DFT results

With AM05, we obtain for BaZrS4 [C2/c] (lattice parameters set to BaTiS4 values) a theoretical direct gap E_g,dir of 1.878 eV.
With PBEsol, we obtain for Ir3Se2Te4 [C2/m] a cell volume per atom of 22.0 A^3/atom.
With HSE06, we obtain for Pb3Zn4S5Se2 [R3m] a theoretical direct gap E_g,dir of 1.447 eV.
With LDA, we obtain for NbRu2Al [P4/mmm] ((100) plane strained biaxially by -1.5%) a DOS within ~0.2 eV of E_F of 0.319 states/eV per atom and an average v_F of 4.341 10⁵ m/s.